* ordered Cd<sub>0.8</sub>Hg<sub>0.2</sub>S [Cm, No. 8]: HSE06@PBE calculated lowest direct bandgap 1.647 eV
* Lu2TaNbO8 [P2]: HSE06@PBE calculated lowest direct bandgap 5.812 eV
* Cd4Se3Te [Cm], +3.38% shear strain between [010] and [100]: r²SCAN calculated lowest direct bandgap 0.794 eV
* LiGaAsCl [I2<sub>1</sub>2<sub>1</sub>2<sub>1</sub>, No. 24], ε<sub>biax</sub> = -2% in the (010) plane: r2SCAN+D3(BJ) calculated lowest direct bandgap 1.467 eV
* LiNbO2 [P63/mmc]: GW (G0W0 from PBE) calculated lowest direct bandgap 2.415 eV
* InGaZnO4 [R3m], +1.2% biaxial strain in the (0001) plane: GGA-PBE calculated lowest direct bandgap 1.124 eV; vs measured: unstrained InGaZnO4 (R-3m): band gap 3.5 eV (single crystal)
* SnSb<sub>2</sub>S<sub>2</sub>Te<sub>2</sub> [R3m, No. 160], ε<sub>biax</sub> = +2.4% in the (0001) plane: HSE (remark: doubtful: the step to a band edge, which was taken from another method's bands, may not hold here) calculated lowest direct bandgap 0.308 eV
* SnBi2Sb2Te7 [P3m1], +0.8% biaxial strain in the (0001) plane: DFT-LDA (remark: doubtful: the gap is so narrow that the bands may be crossed or inverted) calculated lowest direct bandgap 0.089 eV